Calculated properties

Compound	Symmetry	Method	Remark	Enthalpy of mixing ΔH_mix from the Fm-3m end members TiCo2Al and NbCo2Al [meV per atom]
TiNb3Co8Al4	Pm-3m, no. 221	PBEsol	-	4.095
TiNbCo4Al2	P4/mmm	MACE-MPA-0 (machine-learned potential)	-	-4.734
Ti3NbCo8Al4	Pm-3m, no. 221	rSCAN	doubtful: it includes the strain energy of another functional's geometry	0.266